DFT results

r2SCAN run on PtZn2Al (Pmmn) finished: ⟨V_Bader⟩(Pt) = 24.3 Å3, ⟨V_Bader⟩(Zn) = 12.7 Å3, ⟨V_Bader⟩(Al) = 7.2 Å3
r2SCAN run on Zr (zirconium) (Ibam, #72) finished: ⟨V_Bader⟩(Zr) = 23.5 Å3
r2SCAN run on Y3Mn2Ni7 (R-3m) finished: ⟨V_Bader⟩(Y) = 14.8 Å3, ⟨V_Bader⟩(Mn) = 13.0 Å3, ⟨V_Bader⟩(Ni) = 15.5 Å3
r2SCAN+rVV10 run on Sr₄Sn₂Bi₅ (P2/m, #10) finished: ⟨V_Bader⟩(Sr) = 21.6 Å3, ⟨V_Bader⟩(Sn) = 37.9 Å3, ⟨V_Bader⟩(Bi) = 43.1 Å3
r2SCAN run on Bi2O2(SO3) (P1) finished: ⟨V_Bader⟩(Bi) = 19.1 Å3, ⟨V_Bader⟩(S) = 9.0 Å3, ⟨V_Bader⟩(O) = 13.8 Å3
r2SCAN run on Hf₃NbV₈ (R3m, #160) finished: ⟨V_Bader⟩(Hf) = 16.4 Å3, ⟨V_Bader⟩(Nb) = 18.7 Å3, ⟨V_Bader⟩(V) = 15.8 Å3
r2SCAN run on Ta12Cr (R-3m) finished: ⟨V_Bader⟩(Ta) = 18.4 Å3, ⟨V_Bader⟩(Cr) = 14.4 Å3
r2SCAN+rVV10 run on Ba6PtP (C2/m) finished: ⟨V_Bader⟩(Ba) = 53.8 Å3, ⟨V_Bader⟩(Pt) = 47.7 Å3, ⟨V_Bader⟩(P) = 43.8 Å3
r2SCAN run on Ca₂Pd₅Ge₂ (P4/mmm, #123) finished: ⟨V_Bader⟩(Ca) = 12.7 Å3, ⟨V_Bader⟩(Pd) = 20.1 Å3, ⟨V_Bader⟩(Ge) = 17.9 Å3
r2SCAN+rVV10 run on BaInBi (Pnma, #62) finished: ⟨V_Bader⟩(Ba) = 31.9 Å3, ⟨V_Bader⟩(In) = 30.4 Å3, ⟨V_Bader⟩(Bi) = 50.3 Å3
r2SCAN run on Ti2RhIr (Fm-3m) finished: ⟨V_Bader⟩(Ti) = 9.2 Å3, ⟨V_Bader⟩(Rh) = 18.6 Å3, ⟨V_Bader⟩(Ir) = 22.5 Å3
r2SCAN+rVV10 run on PbTe3 (Im-3m) finished: ⟨V_Bader⟩(Pb) = 27.6 Å3, ⟨V_Bader⟩(Te) = 35.0 Å3
r2SCAN run on Ba₂Mg₃Ag (R3̄m, #166) finished: ⟨V_Bader⟩(Ba) = 32.4 Å3, ⟨V_Bader⟩(Mg) = 28.0 Å3, ⟨V_Bader⟩(Ag) = 41.6 Å3
r2SCAN+rVV10 run on RbF·2H2O (Pmc21) finished: ⟨V_Bader⟩(Rb) = 27.2 Å3, ⟨V_Bader⟩(O) = 21.7 Å3, ⟨V_Bader⟩(H) = 1.8 Å3, ⟨V_Bader⟩(F) = 16.3 Å3
r2SCAN run on AgHg₂BS₄ (Pmn2₁, #31) finished: ⟨V_Bader⟩(Ag) = 21.5 Å3, ⟨V_Bader⟩(Hg) = 23.7 Å3, ⟨V_Bader⟩(B) = 3.8 Å3, ⟨V_Bader⟩(S) = 23.5 Å3
r2SCAN run on NaAlUO₅ (C2/c, #15) finished: ⟨V_Bader⟩(Na) = 9.4 Å3, ⟨V_Bader⟩(Al) = 3.6 Å3, ⟨V_Bader⟩(U) = 14.1 Å3, ⟨V_Bader⟩(O) = 17.3 Å3